First-principles data

Compound, Symmetry, Case, Theory, Remark, Result
scandium monoselenide, P63/mmc, on the lattice of ScTe, GGA-PBEsol, -, bulk modulus K 31 GPa
ScHfAs, P4/nmm, on the lattice of ScHfSb, PET-OMAD-S (machine-learned potential), -, polycrystalline shear modulus in the Voigt-Reuss-Hill approximation 35.50 GPa; Hill-averaged Young's modulus 88.32 GPa; single-crystal elastic constant C11 88.93 GPa; single-crystal elastic constant C12 49.93 GPa; single-crystal elastic constant C13 31.47 GPa; single-crystal elastic constant C33 113.9 GPa
CoNi3Si2, P-6m2, -, PET-OMat-S (machine-learned potential), without LO-TO splitting, ω_max(Γ) 400 1/cm
SnPtS4, P3m1, -3% biaxial strain in the (0001) plane, DFT-LDA, -, electron band mass 0.52 m₀
Co5Ni3Ag2, Amm2, -, r²SCAN, -, total magnetic moment per atom 1.12 μ_B/atom
C6H16O14, P-1, at 2 GPa, HSE06+D3, -, calculated E_g 7.01 eV
Sr2LaTaO6, C2/m, -, GGA-PBEsol, -, ΔE_f -3.19 eV atom⁻¹
SbGaO2Se, P4mm, -, GGA-PBEsol, -, calculated lowest direct band-gap energy E_dir 1.586 eV
Cs2AlH5, P4/mmm, -, GGA-PBEsol, -, bulk modulus K 20 GPa
TaVPt8, Cmmm, on the lattice of ZrTaPt8, rMS-RPBEl, "doubtful: the average over energy may be far from the value at the Fermi level itself, and can even change the other way", average DOS within approximately ±0.2 eV of the Fermi level 1.194 states/eV per atom
ZrTiSe4, P2/m, -1% biaxial strain in the (001) plane, r2SCAN+D3(BJ), -, calculated E_g 0.00 eV
Zr2Zn3Al3, Pmmm, -0.75% biaxial strain in the (100) plane, r²SCAN, -, average DOS within approximately ±0.2 eV of the Fermi level 0.280 states/eV per atom; E_strain 1.497 meV/atom; half-trace of the in-plane stress tensor (compression negative) -1.829 GPa
KVN2, Fd-3m, -, HSE, without LO-TO splitting, ω_max(Γ) 1137 1/cm
Sn7Ge5, Cm, -, PET-OMAD-S (machine-learned potential), -, lowest optical phonon frequency at Γ (imaginary shown as negative) 24.21 1/cm
Mo6RhPd, Pm-3, -, OFR2, -, average volume per atom 15.1 Å3/atom
CaAuLi3, I4mm, -, HSE12+SOC, -, calculated E_g 0.00 eV
TiAsSe4, P2/m, -, rev-vdW-DF2, -, average volume per atom 22.6 Å3/atom
monoclinic iron(III) niobate, P2/c, -2% biaxial strain in the (001) plane, mBJ, -, highest spin magnetic moment among all atomic sites 4.157 Bohr magnetons
SrSc2S4, I422, -, GGA-PBEsol, -, ΔE_f -1.77 eV atom⁻¹
Ta5Au, C2/m, -, r2SCAN+SOC, -, calculated E_g 0.00 eV
Pt7In3, C2/m, +0.8% uniaxial strain along [010], GGA-PBEsol, -, average DOS within approximately ±0.2 eV of the Fermi level 0.562 states/eV per atom; E_strain 0.439 meV/atom; uniaxial stress σ (positive in tension) 1.040 GPa
Mo3Co3Cu, R3m, at 8 GPa, GGA-PBEsol, -, average DOS within approximately ±0.2 eV of the Fermi level 1.066 states/eV per atom; electron spin polarization in an energy window around E_F -2.64 %; highest spin magnetic moment among all atomic sites 0.752 Bohr magnetons
Ag2MoBr6, R-3, -, r²SCAN, -, average DOS within approximately ±0.2 eV of the Fermi level 0.556 states/eV per atom; electron spin polarization in an energy window around E_F 96.34 %; highest spin magnetic moment among all atomic sites 2.134 Bohr magnetons
Zr3PdNi3As4, Pm, -, r²SCAN, -, average DOS within approximately ±0.4 eV of the Fermi level 0.342 states/eV per atom
TaAg3, Pm-3m, -, r²SCAN, -, density 11.87 g cm⁻³; avg. NN distance r_NN 2.922 Å; a 4.132 Å; average distance from the Ta site to its 12 nearest neighbors 2.922 Å
HfPt2Ni, I4/mmm, -, PBEsol+SOC, -, average DOS within approximately ±0.2 eV of the Fermi level 0.553 states/eV per atom
UPtGe, P-62m, -, r²SCAN, -, total magnetic moment per atom 0.98 μ_B/atom
AgCuCd4, C2/m, -, GGA-PBEsol, -, bulk modulus K 88 GPa
Cd2Hg2S3Se, Pm, "-2.25% biaxial strain in the (010) plane, other dimensions held", PET-MAD-S 1.6 (machine-learned potential), -, E_strain 10.52 meV/atom; half-trace of the in-plane stress tensor (compression negative) -2.928 GPa
AlBiSe, Pnma, on the lattice of AlBiTe, evGW0@PBEsol, -, strong optical absorption onset E_onset at 10 μm⁻¹ 2.205 eV; 589 nm reflectivity 32.03 %; refractive index at 589 nm 3.571; refractive index at 193 nm 1.357; imaginary part of the refractive index at 193 nm 1.982
TaRu4Ge3, I4/mmm, -, GGA-PBEsol, -, average DOS within approximately ±0.2 eV of the Fermi level 0.750 states/eV per atom
Ru4Ni, Immm, -, r²SCAN, -, ΔE_f 0.12 eV atom⁻¹